Calculated properties

When K$_3$TlBr$_4$ (#139) is calculated with r²SCAN shifted to the HSE06 gap+SOC, the refractive index at long wavelengths is 1.80, the electronic permittivity is 3.23, the refractive index at 589 nm is 1.86, the birefringence at long wavelengths is 0.039, the birefringence at 589 nm is 0.060 and the Abbe number is 16.
When Cr2UTcO8 (Cmmm) is calculated with r²SCAN+U shifted to the HSE06 gap, the refractive index at long wavelengths is 2.76, the electronic permittivity is 7.62, the refractive index at 589 nm is 3.27, the birefringence at long wavelengths is 0.394, the birefringence at 589 nm is 0.613 and the onset of direct absorption at 1 per μm is 1.95 eV.
When NaTlZnCl$_4$ (#11) is calculated with r²SCAN shifted to the HSE06 gap+SOC, the refractive index at long wavelengths is 1.82, the electronic permittivity is 3.33, the refractive index at 589 nm is 1.87, the birefringence at long wavelengths is 0.066, the birefringence at 589 nm is 0.075 and the Abbe number is 28.
We ran r²SCAN+rVV10 shifted to the HSE06 gap on C18H22I2N2O7 (C2) and found that its refractive index at long wavelengths is 1.76, its electronic permittivity is 3.09, its refractive index at 589 nm is 1.80, its birefringence at long wavelengths is 0.106, its birefringence at 589 nm is 0.120 and its Abbe number is 26.
We ran r²SCAN shifted to the HSE06 gap on AuHfF$_6$ (#139) and found that its refractive index at long wavelengths is 1.53, its electronic permittivity is 2.34, its refractive index at 589 nm is 1.61, its birefringence at long wavelengths is 0.063, its birefringence at 589 nm is 0.161 and its onset of direct absorption at 1 per μm is 2.54 eV.
We ran r²SCAN shifted to the HSE06 gap on c-hafnium oxide and found that its refractive index at long wavelengths is 2.14, its electronic permittivity is 4.57, its refractive index at 589 nm is 2.17, its Abbe number is 47, its onset of direct absorption at 1 per μm is 6.15 eV and its calculated onset above band gap is 0.74 eV. When HfO2 (phase not stated) is measured, the refractive index is 1.95 (infrared) and the electronic permittivity is 4 (refractive index squared).
We ran r²SCAN+rVV10 shifted to the HSE06 gap on K$_3$Tb$_2$ScS$_6$ (#12) and found that its refractive index at long wavelengths is 2.20, its electronic permittivity is 4.82, its refractive index at 589 nm is 2.31, its birefringence at long wavelengths is 0.118, its birefringence at 589 nm is 0.152 and its Abbe number is 14.
When AgSnF$_5$ (#15) is calculated with r²SCAN shifted to the HSE06 gap, the refractive index at long wavelengths is 1.50, the electronic permittivity is 2.26, the refractive index at 589 nm is 1.52, the birefringence at long wavelengths is 0.049, the birefringence at 589 nm is 0.060 and the Abbe number is 35.
We ran r²SCAN+rVV10 shifted to the HSE06 gap on C18H10Cl4N2 (P-1) and found that its refractive index at long wavelengths is 1.90, its electronic permittivity is 3.60, its refractive index at 589 nm is 1.97, its birefringence at long wavelengths is 0.261, its birefringence at 589 nm is 0.301 and its Abbe number is 15.
When Ni$_3$Ti$_3$Te$_2$O$_{16}$ (#8) is calculated with r²SCAN+U shifted to the HSE06 gap, the refractive index at long wavelengths is 2.27, the electronic permittivity is 5.17, the refractive index at 589 nm is 2.54, the birefringence at long wavelengths is 0.288, the birefringence at 589 nm is 0.548 and the onset of direct absorption at 1 per μm is 1.65 eV.
When Li$_2$SrPbSb$_2$ (#164) is calculated with r²SCAN+rVV10 shifted to the HSE06 gap, the refractive index at long wavelengths is 4.41, the electronic permittivity is 19.4, the refractive index at 589 nm is 5.00, the birefringence at long wavelengths is 0.300, the birefringence at 589 nm is 0.175 and the onset of direct absorption at 1 per μm is 1.22 eV.
We ran r²SCAN shifted to the HSE06 gap on CaCu$_4$S$_3$ (#63) and found that its refractive index at long wavelengths is 2.94, its electronic permittivity is 8.64, its refractive index at 589 nm is 3.17, its birefringence at long wavelengths is 0.275, its birefringence at 589 nm is 0.157 and its onset of direct absorption at 1 per μm is 1.45 eV.